DFT results

When CuYO3 (Pbcm) is calculated with r2SCAN meta-GGA, the bulk modulus is 146 GPa. We ran r2SCAN+rVV10 on MgPtF6 (C2/m) and found that its bulk modulus is 51 GPa. We ran r2SCAN meta-GGA on YMg11Pt (C2/m) and found that its bulk modulus is 49 GPa. When Co5InGa4 (P4/mmm) is calculated with r2SCAN meta-GGA, the bulk modulus is 158 GPa.